When NaScSe$_2$ (I$\bar{4}$2d) is calculated with PBEsol (remark: doubtful), the lattice constant c is 9.747 angstrom.